Computed values

compound; symmetry; system; functional; averaged surface energy E_surf [J m⁻²]; mean surface stress (fxx + fyy)/2 (tension positive) [N/m]
La3MgO; #221; (100)-oriented surface, LaMg-terminated, with La2O beneath and, on the other side, La2O-terminated, with LaMg beneath; r2SCAN+rVV10; 0.99; 0.9